First-principles data

crystal, symmetry, functional, remark, undoped Seebeck coefficient (300 K) [μV/K], undoped Seebeck coefficient (600 K) [μV/K], undoped Seebeck coefficient (900 K) [μV/K]
NbNiTe₅, Cmcm, r2SCAN + SOC, "The undoped crystal's own electrons and holes change the coefficient by 10 μV/K or more up to 10²¹ per cm³ at 300 K, up to 10²¹ at 600 K and up to 10²¹ at 900 K, and the second set's often at heavier doping and lower temperature too. Those values, of which some even have their sign reversed, hang on the overlap, and on giving electrons and holes the same relaxation time. r2SCAN can close a real gap. HSE06 gives these bands no gap", 0, 0, -2
BaGe₂As₂, P4₂mc, r2SCAN + SOC, "The undoped crystal's own electrons and holes change the coefficient by 10 μV/K or more up to 10¹⁸ per cm³ at 600 K and up to 10¹⁹ at 900 K, and the second set's often at heavier doping and lower temperature too. Those values hang on the gap, and on giving electrons and holes the same relaxation time. r2SCAN usually makes a gap too narrow. HSE06 gives these bands a gap of 0.69 eV", -40, -36, -28